[DFT (PBE)] ordered Ba0.5Sr0.5RuO3 (Imm2): formation energy from the elements = -1.76 eV atom⁻¹
[DFT (PBEsol)] GePb3C3Sn (P3m1), (11-20)-oriented surface, t_film = 9.9 Å: E_surf = 0.85 J/m^2
[r2SCAN meta-GGA] ZnSiO3 (Imm2), O-site N (site 3 of 4), sublattice concentration 1/30: total magnetization of the cell = 1 μB, highest spin magnetic moment among all atomic sites = 0.554 μB
[SevenNet-0 (machine-learned potential)] Al5PAs4 (I-4): bulk modulus B0 = 75 GPa